First-principles data

1. CoO(OH) (R3m): r2SCAN+U+rVV10 formation enthalpy -1.19 eV per atom
2. rhombohedral LiSbF₆ (R-3, #148): DFT-HSE06 formation enthalpy -2.63 eV per atom
3. tetragonal VMnNi₂As₂ (P-4m2, #115): DFT-r2SCAN formation enthalpy -0.39 eV per atom
4. monoclinic Ba₂GeSe₄ (P2₁/m, #11): DFT-PBE formation enthalpy -1.38 eV per atom
5. monoclinic Sr₂YTaO₆ (C2/m, #12), NM calculation: DFT-r2SCAN formation enthalpy -3.46 eV per atom
6. CuSiB6 (Aea2): HSEsol formation enthalpy 0.00 eV per atom
7. tetragonal KYF₄ (I4₁/amd, #141): DFT-PBE formation enthalpy -3.67 eV per atom
8. Na2LiAlF6 (P21/c): DFT-PBE formation enthalpy -3.15 eV per atom
9. Ca8NiC (P-3m1): DFT-r2SCAN formation enthalpy 0.07 eV per atom
10. tetragonal Ba₂La₂Mn₄O₁₁ (I4/mmm, #139): r2SCAN+U formation enthalpy -2.81 eV per atom
11. tetragonal TlPb₂CmTe₄ (I4/mmm, #139): DFT-r2SCAN formation enthalpy -0.80 eV per atom
12. KMg4N3 (P4/mmm): DFT-r2SCAN formation enthalpy -0.56 eV per atom
13. tetragonal Sr₂RhH₅ (I4mm, #107): r2SCAN+rVV10 formation enthalpy -0.67 eV per atom
14. triclinic Na₄Al₃Si₃O₁₂(O₂) (P1, #1): DFT-r2SCAN formation enthalpy -2.68 eV per atom
15. monoclinic K₆(CO₃)₂(O₂) (C2, #5), NM calculation: DFT-r2SCAN formation enthalpy -1.67 eV per atom
16. orthorhombic K₂Na₃TlO₄ (Ibam, #72): DFT-r2SCAN formation enthalpy -1.20 eV per atom